Calculated properties

Crystal  Space group  Case  Method  Remark  Result
ScCu₂(110) slab  I4/mmm, #139  -  r²SCAN  -  E_surf 1.41 J/m2
half-Heusler ScPtSb  -  -  r2SCAN+rVV10  -  bulk elastic modulus 128 GPa
alpha-BiTaO₄(001) slab  -  -  r²SCAN  -  r2SCAN molecular adsorption energy of H₂ -0.08 eV
MgGeBr4  P2/m  -  HSE06  -  theoretical VBM–CBM gap 3.52 eV
CaAu₂Ga  Pnma, #62  -  r²SCAN  -  bulk elastic modulus 78 GPa
NiRuS₄(010) slab  P2₁/c, #14  -  r²SCAN  -  E_surf 0.85 J/m2
Ca₂Rh₃Sb  R3̄m, #166  -  PBEsol  -  enthalpy of formation -0.62 eV per atom
BaPdSi(110) slab  P2₁3, #198  -  r²SCAN  on (110), with the saddle 0.65 eV below the gas  DFT-r2SCAN reaction barrier for H₂S dissociation starting from the free molecule and clean surface 0.00 eV
Zr₇O₈N₄  P1, #1  Clᵢ  r²SCAN  -  ΔV on adding one Cl atom 18.5 Å³; change in total magnetization of the cell upon insertion of one Cl atom 1 Bohr magnetons
Fe6Ga  R-3m  (11-20) surface  r²SCAN  -  electron work function 4.73 eV
LuAg  Pm3̄m, #221  -  r²SCAN  -  enthalpy of formation -0.31 eV per atom
ScZr3N  Pm-3m  interstitial C  r²SCAN  -  binding energy for single-C insertion 1.61 eV; ΔV on adding one C atom 5.3 Å³; change in total magnetization of the cell upon insertion of one C atom 0.00 Bohr magnetons
CsRb₂SiF₇  P4/mbm, #127  -  r²SCAN  -  D_calc 4.09 g/cc; E_compound − E_competing phases -5 meV per atom; cohesive energy (E_coh) 4.51 eV per atom
orthorhombic Sc₂W₃O₁₂(100) slab  -  -  r²SCAN  on (100), next to O and W  activation barrier E_a for H₂(ads) dissociation calculated with the r2SCAN functional 1.85 eV; DFT-r2SCAN reaction barrier for H₂ dissociation starting from the free molecule and clean surface 1.695 eV; r2SCAN energy of H₂ fragments coadsorbed on neighboring sites 0.70 eV; E_TS for H₂ dissociation in r2SCAN 1.69 eV
orthorhombic In₂Mo₃O₁₂  -  -  HSE06  -  theoretical VBM–CBM gap 5.50 eV
ZnTiNb₂O₈  P2, #3  -  r²SCAN  -  theoretical VBM–CBM gap 2.97 eV